When a single Al adatom on Al(111) with a 3:1 Al:Co mixed surface layer is calculated with transition-state theory on PBEsol (remark: not checked against measurements; a lower route may have been missed; the adatom is partly embedded, or the surface buckles under it; probably depends on the cell's size; the clean slab's structure differs between functionals; the added element's arrangement is assumed; the prefactor is assumed, and may be tenfold off), the surface-diffusion hop rate per path, lowest-barrier direction, 25 °C is 1.4e-12 s⁻¹, the surface-diffusion hop rate per path, lowest-barrier direction, 100 °C is 1.3e-07 s⁻¹, the surface-diffusion hop rate per path, lowest-barrier direction, 250 °C is 0.058 s⁻¹ and the surface-diffusion hop rate per path, lowest-barrier direction, 400 °C is 80 s⁻¹.

When one adsorbed H atom on an Mo(100) substrate is calculated with transition-state theory on RPBE (remark: the same calculation in r2SCAN+rVV10 missed its lab check on barriers; the search for paths was incomplete; a saddle lies slightly off the traced path; the prefactor is assumed, and may be tenfold off), the surface-diffusion hop rate per path, lowest-barrier direction, 25 °C is 3.6e+10 s⁻¹ and the surface-diffusion hop rate per path, lowest-barrier direction, 100 °C is 1.3e+11 s⁻¹.

We ran transition-state theory on PBEsol on an individual Ni adatom on Pt(111) at +1.5% (tensile) in-plane biaxial strain (remark: not checked against measurements) and found that its surface-diffusion hop rate per path, lowest-barrier direction, 25 °C is 1.6e+08 s⁻¹, its surface-diffusion hop rate per path, lowest-barrier direction, 100 °C is 1.2e+09 s⁻¹, its surface-diffusion hop rate per path, lowest-barrier direction, 250 °C is 1.2e+10 s⁻¹ and its surface-diffusion hop rate per path, lowest-barrier direction, 400 °C is 4.2e+10 s⁻¹.

We ran transition-state theory on PBEsol with r2SCAN+rVV10's prefactor on one adsorbed Cl atom on an Mg(0001) substrate (remark: the same calculation in r2SCAN+rVV10 missed its lab check on barriers; only a scale, as the barrier is under 3 kT) and found that its surface-diffusion hop rate per path, lowest-barrier direction, 400 °C is 2.4e+11 s⁻¹.

We ran transition-state theory on RPBE with r2SCAN+rVV10's prefactor on Al/Ru(0001) (single adatom, 3% biaxial compression) (remark: not checked against measurements) and found that its surface-diffusion hop rate per path, lowest-barrier direction, 25 °C is 3.2e+10 s⁻¹ and its surface-diffusion hop rate per path, lowest-barrier direction, 100 °C is 8.1e+10 s⁻¹.

We ran transition-state theory on HSE06//r2SCAN+rVV10 with r2SCAN+rVV10's prefactor on the Ni adatom on single-layer 1T-PtS2 (remark: the same calculation in r2SCAN+rVV10 missed its lab check on barriers) and found that its surface-diffusion hop rate per path, lowest-barrier direction, 25 °C is 2.7e+09 s⁻¹, its surface-diffusion hop rate per path, lowest-barrier direction, 100 °C is 1.1e+10 s⁻¹, its surface-diffusion hop rate per path, lowest-barrier direction, 250 °C is 5.7e+10 s⁻¹ and its surface-diffusion hop rate per path, lowest-barrier direction, 400 °C is 1.4e+11 s⁻¹.

When a single Ag adatom on Ir(100) is calculated with transition-state theory on RPBE with r2SCAN+rVV10's prefactor (remark: the same calculation in r2SCAN+rVV10 missed its lab check on barriers), the surface-diffusion hop rate per path, lowest-barrier direction, 25 °C is 990000 s⁻¹, the surface-diffusion hop rate per path, lowest-barrier direction, 100 °C is 1.9e+07 s⁻¹, the surface-diffusion hop rate per path, lowest-barrier direction, 250 °C is 5.4e+08 s⁻¹ and the surface-diffusion hop rate per path, lowest-barrier direction, 400 °C is 3.5e+09 s⁻¹.

We ran transition-state theory on RPBE with PBEsol's prefactor on Co on Ta(110)-supported pseudomorphic bilayer Ti (one adatom) (remark: not checked against measurements; functionals disagree on its spin; the added element's arrangement is assumed) and found that its surface-diffusion hop rate per path, lowest-barrier direction, 25 °C is 6.8e+07 s⁻¹, its surface-diffusion hop rate per path, lowest-barrier direction, 100 °C is 5.6e+08 s⁻¹, its surface-diffusion hop rate per path, lowest-barrier direction, 250 °C is 6.1e+09 s⁻¹ and its surface-diffusion hop rate per path, lowest-barrier direction, 400 °C is 2.3e+10 s⁻¹.

When an individual Au adatom on Ti(0001) at +1.5% (tensile) in-plane biaxial strain is calculated with transition-state theory on RPBE with PBEsol's prefactor (remark: not checked against measurements), the surface-diffusion hop rate per path, lowest-barrier direction, 25 °C is 2.4e+10 s⁻¹ and the surface-diffusion hop rate per path, lowest-barrier direction, 100 °C is 5.6e+10 s⁻¹.

We ran transition-state theory on RPBE with r2SCAN+rVV10's prefactor on one adsorbed Pd atom on an Au(111) substrate (remark: the same calculation in r2SCAN+rVV10 missed its lab check on barriers; only a scale, as the barrier is under 3 kT) and found that its surface-diffusion hop rate per path, lowest-barrier direction, 250 °C is 2.2e+11 s⁻¹ and its surface-diffusion hop rate per path, lowest-barrier direction, 400 °C is 3.8e+11 s⁻¹.

When one Y atom adsorbed on the Ta-terminated side of a clean θ-TaN(0001) slab is calculated with transition-state theory on RPBE with rev-vdW-DF2's prefactor (remark: the same calculation in r2SCAN+rVV10 missed its lab check on barriers; only a scale, as the barrier is under 3 kT), the surface-diffusion hop rate per path, lowest-barrier direction, 250 °C is 1.6e+11 s⁻¹ and the surface-diffusion hop rate per path, lowest-barrier direction, 400 °C is 2.7e+11 s⁻¹.

We ran transition-state theory on r2SCAN+rVV10 on a single C adatom on Rh(100) (remark: this method missed its lab check on barriers; the program warned about an electronic state) and found that its surface-diffusion hop rate per path, lowest-barrier direction, 25 °C is 3.5e-12 s⁻¹, its surface-diffusion hop rate per path, lowest-barrier direction, 100 °C is 2.7e-07 s⁻¹, its surface-diffusion hop rate per path, lowest-barrier direction, 250 °C is 0.098 s⁻¹ and its surface-diffusion hop rate per path, lowest-barrier direction, 400 °C is 120 s⁻¹.

When one adsorbed Cl atom on an Pd(100) substrate is calculated with transition-state theory on r2SCAN+rVV10 with PBEsol's prefactor (remark: this method missed its lab check on barriers; the slab's magnetism may be an artefact), the surface-diffusion hop rate per path, lowest-barrier direction, 25 °C is 7.7e+08 s⁻¹, the surface-diffusion hop rate per path, lowest-barrier direction, 100 °C is 3.8e+09 s⁻¹, the surface-diffusion hop rate per path, lowest-barrier direction, 250 °C is 2.3e+10 s⁻¹ and the surface-diffusion hop rate per path, lowest-barrier direction, 400 °C is 6.3e+10 s⁻¹.

We ran transition-state theory on RPBE on a single Ta adatom on Cu(111) under 1.5% of biaxial tension (remark: not checked against measurements; the prefactor is assumed, and may be tenfold off; only a scale, as the barrier is under 3 kT) and found that its surface-diffusion hop rate per path, lowest-barrier direction, 25 °C is 1.1e+12 s⁻¹, its surface-diffusion hop rate per path, lowest-barrier direction, 100 °C is 2e+12 s⁻¹, its surface-diffusion hop rate per path, lowest-barrier direction, 250 °C is 4.1e+12 s⁻¹ and its surface-diffusion hop rate per path, lowest-barrier direction, 400 °C is 6.6e+12 s⁻¹.

We ran transition-state theory on r2SCAN+rVV10 on a single Ru adatom on monolayer h-BN under 1.5% of biaxial tension (remark: this method missed its lab check on barriers) and found that its surface-diffusion hop rate per path, lowest-barrier direction, 25 °C is 1.1e+06 s⁻¹, its surface-diffusion hop rate per path, lowest-barrier direction, 100 °C is 2.2e+07 s⁻¹, its surface-diffusion hop rate per path, lowest-barrier direction, 250 °C is 6.5e+08 s⁻¹ and its surface-diffusion hop rate per path, lowest-barrier direction, 400 °C is 4.3e+09 s⁻¹.

When a single Ga adatom on Si(100)-(2×1), with one H on each dimer atom is calculated with transition-state theory on r2SCAN+rVV10 (remark: this method missed its lab check on barriers), the surface-diffusion hop rate per path, lowest-barrier direction, 25 °C is 1.4e+10 s⁻¹ and the surface-diffusion hop rate per path, lowest-barrier direction, 100 °C is 3.8e+10 s⁻¹.

We ran transition-state theory on rev-vdW-DF2 with r2SCAN+rVV10's prefactor on the Sn adatom on single-layer 1T-SnS2 (remark: the same calculation in r2SCAN+rVV10 missed its lab check on barriers) and found that its surface-diffusion hop rate per path, lowest-barrier direction, 25 °C is 1.1e+07 s⁻¹, its surface-diffusion hop rate per path, lowest-barrier direction, 100 °C is 1.3e+08 s⁻¹, its surface-diffusion hop rate per path, lowest-barrier direction, 250 °C is 2.3e+09 s⁻¹ and its surface-diffusion hop rate per path, lowest-barrier direction, 400 °C is 1.2e+10 s⁻¹.

When an individual Au adatom on Ag(111) at +3% (tensile) in-plane biaxial strain is calculated with transition-state theory on PBEsol with r2SCAN+rVV10's prefactor (remark: not checked against measurements; only a scale, as the barrier is under 3 kT), the surface-diffusion hop rate per path, lowest-barrier direction, 250 °C is 1.5e+11 s⁻¹ and the surface-diffusion hop rate per path, lowest-barrier direction, 400 °C is 2.4e+11 s⁻¹.

When a single Hf adatom on TiN(111), with a full layer of O in the places of the next N is calculated with transition-state theory on r2SCAN+rVV10 (remark: this method missed its lab check on barriers; an idealized termination; the prefactor is assumed, and may be tenfold off), the surface-diffusion hop rate per path, lowest-barrier direction, 25 °C is 1.2e-08 s⁻¹, the surface-diffusion hop rate per path, lowest-barrier direction, 100 °C is 0.00022 s⁻¹, the surface-diffusion hop rate per path, lowest-barrier direction, 250 °C is 17 s⁻¹ and the surface-diffusion hop rate per path, lowest-barrier direction, 400 °C is 9500 s⁻¹.

When one adsorbed Sn atom on an W(100) substrate is calculated with transition-state theory on r2SCAN+rVV10 (remark: this method missed its lab check on barriers; the slab's magnetism may be an artefact), the surface-diffusion hop rate per path, lowest-barrier direction, 25 °C is 1.5e-09 s⁻¹, the surface-diffusion hop rate per path, lowest-barrier direction, 100 °C is 3.1e-05 s⁻¹, the surface-diffusion hop rate per path, lowest-barrier direction, 250 °C is 2.6 s⁻¹ and the surface-diffusion hop rate per path, lowest-barrier direction, 400 °C is 1400 s⁻¹.

When Cu single adatom on one-layer WSe2, 1.5% biaxial stretch is calculated with transition-state theory on HSE06//r2SCAN+rVV10 with r2SCAN+rVV10's prefactor (remark: the same calculation in r2SCAN+rVV10 missed its lab check on barriers), the surface-diffusion hop rate per path, lowest-barrier direction, 25 °C is 5.3e+10 s⁻¹ and the surface-diffusion hop rate per path, lowest-barrier direction, 100 °C is 1.3e+11 s⁻¹.

When a single V adatom on bare NiSi(010), in the setting Pnma, whose b is the shortest axis is calculated with transition-state theory on rev-vdW-DF2 with r2SCAN+rVV10's prefactor (remark: the same calculation in r2SCAN+rVV10 missed its lab check on barriers; the adatom is metastable, as it's lower once it enters or rearranges the surface; probably depends on the cell's size; functionals disagree on its spin; the thin slab distorts; the surface is metastable, as it has a lower form), the surface-diffusion hop rate per path, lowest-barrier direction, 25 °C is 3.4e-12 s⁻¹, the surface-diffusion hop rate per path, lowest-barrier direction, 100 °C is 2.6e-07 s⁻¹, the surface-diffusion hop rate per path, lowest-barrier direction, 250 °C is 0.095 s⁻¹ and the surface-diffusion hop rate per path, lowest-barrier direction, 400 °C is 110 s⁻¹.

When Sn/β-Si3N4(0001) (single adatom, clean surface) is calculated with transition-state theory on HSE06//r2SCAN+rVV10 with r2SCAN+rVV10's prefactor (remark: the same calculation in r2SCAN+rVV10 missed its lab check on barriers; the surface is metastable, as it has a lower form), the surface-diffusion hop rate per path, lowest-barrier direction, 25 °C is 0.00015 s⁻¹, the surface-diffusion hop rate per path, lowest-barrier direction, 100 °C is 0.27 s⁻¹, the surface-diffusion hop rate per path, lowest-barrier direction, 250 °C is 1400 s⁻¹ and the surface-diffusion hop rate per path, lowest-barrier direction, 400 °C is 160000 s⁻¹.

We ran transition-state theory on PBEsol with r2SCAN+rVV10's prefactor on one V adatom on 4H-polytype SiC(0001) with every top Si capped by one H (remark: the same calculation in r2SCAN+rVV10 missed its lab check on barriers) and found that its surface-diffusion hop rate per path, lowest-barrier direction, 25 °C is 7.3e+06 s⁻¹, its surface-diffusion hop rate per path, lowest-barrier direction, 100 °C is 1.1e+08 s⁻¹, its surface-diffusion hop rate per path, lowest-barrier direction, 250 °C is 2.6e+09 s⁻¹ and its surface-diffusion hop rate per path, lowest-barrier direction, 400 °C is 1.5e+10 s⁻¹.